{"formula": "AuBe5-type LuCu5", "xc": "DFT (r2SCAN)", "total magnetic moment per atom [μB/atom]": 0.00}